## InScLa2O6 [P2_1/c], (010) facet, 5.7 Å film
GGA-PBEsol results
computed smallest direct gap: 2.980 eV

## NbTa2ZrN4 [P4mm]
r²SCAN+D3(BJ)-ATM+SOC results
density of states within about 0.2 eV of the Fermi level: 0.404 states/eV per atom

## GaIn2Mg6 [P-62m], neutral carbon interstitial, 27-atom cell
r2SCAN meta-GGA results
remark: doubtful
density of states within about 0.4 eV of the Fermi level: 0.328 states/eV per atom

## Pd3FeTi4 [P4/mmm], (110) facet, 6.0 Å film
HSE12s results
remark: doubtful: it includes the strain energy of another functional's geometry
surface energy: 1.94 J/m²

## In2PdIrBa [P4/nmm], (100) facet, 9.3 Å film
r2SCAN meta-GGA results
mean distance to the nearest neighbour: 2.767 Å
distance between the film's outermost nuclei: 7.676 Å
shortest distance between two atoms: 2.627 Å

## Al2GaP2Sb [I-4m2], zinc-on-aluminum substitution, 1 in 10
r²SCAN+D3(BJ)-ATM results
remark: doubtful
net spin moment of the cell: 0.476 μB
largest spin moment on one atom: 0.068 μB

## Pb3S2Se [Immm], (100) facet, 6.3 Å film
DFT-LDA results
remark: doubtful: it includes the strain energy of another functional's geometry
surface energy: 0.73 J/m²

## Ag2Pt3 [R-3m], (10-11) facet, 9.6 Å film
HSE06 hybrid DFT results
density of states within about 0.2 eV of the Fermi level: 0.622 states/eV per atom